DFT results

Crystal  Space group  System  Method  Remark  Result
tetragonal TaZrScO6 (100)  P42nm  9.6 Å film  WC  doubtful: it includes the strain energy of another functional's geometry  surface energy γ 1.25 J/m2
monoclinic In3MnZr  P2/m  -  PET-OMat-S (machine-learned potential)  not the ground state  formation energy from the elements -0.05 eV per atom
Ti2Ni3Cu3  R32  neutral Ni-on-Ti antisite, 32-atom cell, from the pure elements  DFT-PBEsol  -  formation energy E_f 2.00 eV
tetragonal BiHg4KAs2  P4mm  -  WC  doubtful: it relaxed to a cell whose proportions differ from the given one's by over 8%  DOS within ~0.4 eV of EF 0.393 states/eV per atom; KHg4Bi3–KHg4As3 mixing energy (P4/mmm endmembers as reference) 18.94 meV/atom